Calculated properties

Pt1 S1 Se7 Sn3 [#8] by DFT (PBE) (remark: doubtful: it includes the strain energy of another functional's geometry) -> ΔE_mix vs. R3̄m Sn₃PtS₈ and R3̄m Sn₃PtSe₈ 3.288 meV per atom